Calculated properties

| compound | system | method | remark | in-plane infrared intensity Ix + Iy per cell [km/mol] |
|---|---|---|---|---|
| amorphous InGaZnO4 with 6.9 OH/nm² | band of the bend of OH bonded to two Zn (mixed with the bend of OH bonded to Ga and In; the lower in wavenumber of 2 such; one mode per cell) at the reacting site after the step O-SiH2(NEt2)* + H2O → O-SiH2(OH)* + HNEt2 (earlier: SiH2(NEt2)2 binds at O-H and loses NEt2 as HNEt2), 1.2 nm² supercell | PBEsol | not checked against measurements; one small patch, and a learned potential made the glass; the product may have lower forms; rough, from few k-points | 15 |